Within r²SCAN, vacancy-compensated Gd-doped Pca2₁ Hf0.75Zr0.25O2, Gd on 6.25% of cation sites and vacancies on 1.56% of O sites (stress-free, one quasi-random Hf23Zr7Gd2O63 cell, uniform polarization reversal through the tetragonal structure) (remark: not checked against measurements; the tetragonal structure is distorted) is found to have a switching barrier of 59.0 meV per formula unit, an energy of the reversed state relative to the start, with the dopants left in place of 22.4 meV per formula unit and a spontaneous polarization (half the charge switched along c) of 47.3 μC/cm².
vacancy-compensated Lu-doped Pca2₁ ZrO2, Lu on 6.25% of cation sites and vacancies on 1.56% of O sites ((001) film at 0% biaxial strain, one quasi-random Zr30Lu2O63 cell, uniform polarization reversal through the tetragonal structure) was studied in PBEsol (remark: not checked against measurements), where its switching barrier equals 31.8 meV per formula unit, its energy of the reversed state relative to the start, with the dopants left in place equals 8.4 meV per formula unit and its spontaneous polarization (half the charge switched along c) equals 49.6 μC/cm².
Within PBEsol, polar Pca2₁ orthorhombic ZrO2 ((101) film at +1% biaxial strain, uniform polarization reversal with oxygen crossing the cation planes, through Pbcm) (remark: not checked against measurements) is found to have a switching barrier of 153.3 meV per formula unit and a spontaneous polarization (half the charge switched along c) of 67.7 μC/cm².
Within r²SCAN+rVV10, vacancy-compensated Ba-doped Pca2₁ ZrO2, Ba on 6.25% of cation sites and vacancies on 3.12% of O sites ((111) film at +2% biaxial strain, one quasi-random Zr30Ba2O62 cell, uniform polarization reversal with oxygen crossing the cation planes, through Pbcm) (remark: not checked against measurements; the polar phase is strongly distorted) is found to have a switching barrier of 129.4 meV per formula unit, an energy of the reversed state relative to the start, with the dopants left in place of 7.5 meV per formula unit, a spontaneous polarization (half the charge switched along c) of 72.2 μC/cm² and a spontaneous polarization (normal to the film) of 40.5 μC/cm².
polar orthorhombic (Pca21) HfO2 with Sr on 3.12% of the cation sites and Nb on 6.25% of the cation sites (stress-free, one quasi-random Hf29Nb2SrO64 cell, uniform polarization reversal with oxygen crossing the cation planes, through Pbcm) was studied in PBEsol (remark: not checked against measurements), where its switching barrier equals 153.0 meV per formula unit, its energy of the reversed state relative to the start, with the dopants left in place equals -1.0 meV per formula unit and its spontaneous polarization (half the charge switched along c) equals 67.4 μC/cm².
vacancy-compensated Sc-doped Pca2₁ HfO2, Sc on 6.25% of cation sites and vacancies on 1.56% of O sites ((111) film at +2% biaxial strain, one quasi-random Hf30Sc2O63 cell, uniform polarization reversal with oxygen crossing the cation planes, through Pbcm) was studied in PBEsol (remark: not checked against measurements), where its switching barrier equals 173.9 meV per formula unit, its energy of the reversed state relative to the start, with the dopants left in place equals -3.7 meV per formula unit and its spontaneous polarization (half the charge switched along c) equals 70.1 μC/cm².
wurtzite AlN with 16.7% Zn and 16.7% Si on the cation sublattice ((0001) film at -1% biaxial strain, one quasi-random Al32Zn8Si8N48 cell, uniform polarization reversal through the layered hexagonal structure) was studied in HSE06 on r²SCAN+rVV10 geometries (remark: not checked against measurements), where its switching barrier equals 573.3 meV per formula unit.
Within r²SCAN+rVV10, polar orthorhombic (Pca21) ZrO2 with Ba on 6.25% of the cation sites and Nb on 12.5% of the cation sites (stress-free, one quasi-random Zr26Nb4Ba2O64 cell, uniform polarization reversal through the tetragonal structure) (remark: not checked against measurements) is found to have a switching barrier of 30.0 meV per formula unit, an energy of the reversed state relative to the start, with the dopants left in place of -19.7 meV per formula unit and a spontaneous polarization (half the charge switched along c) of 53.3 μC/cm².
Within HSE06 on r²SCAN+rVV10 geometries, vacancy-compensated Ca-doped Pca2₁ Hf0.75Zr0.25O2, Ca on 3.12% of cation sites and vacancies on 1.56% of O sites (stress-free, one quasi-random Hf23Zr8CaO63 cell, uniform polarization reversal with the polar and spacer layers swapping roles) (remark: not checked against measurements; may be too low, as this method's own top may lie elsewhere; another path to the same state is lower) is found to have a switching barrier of 56.5 meV per formula unit.
Within PBEsol, wurtzite AlN with 8.33% Ca and 8.33% Hf on the cation sublattice ((0001) film at -1% biaxial strain, one quasi-random Al40Ca4Hf4N48 cell, lowest unconstrained path found for polarization reversal in 48 formula units) (remark: not checked against measurements) is found to have a switching barrier of 72.5 meV per formula unit.
Within r²SCAN+rVV10, Al-doped ferroelectric ZrO2 (Pca21, 6.25% cation substitution, 1.56% of O sites vacant for charge compensation) with dopants filling adjacent (001) cation planes one after another (stress-free, Zr30Al2O63 cell, lowest unconstrained path found for polarization reversal in 32 formula units) (remark: not checked against measurements) is found to have a switching barrier of 28.1 meV per formula unit.
wurtzite AlN with 8.33% Zn and 8.33% Zr on the cation sublattice ((0001) film at +3% biaxial strain, one quasi-random Al40Zn4Zr4N48 cell, uniform polarization reversal through the layered hexagonal structure) was studied in PBEsol (remark: not checked against measurements), where its switching barrier equals 142.5 meV per formula unit, its energy of the reversed state relative to the start, with the dopants left in place equals -2.5 meV per formula unit and its spontaneous polarization (half the charge switched along c) equals 107.6 μC/cm².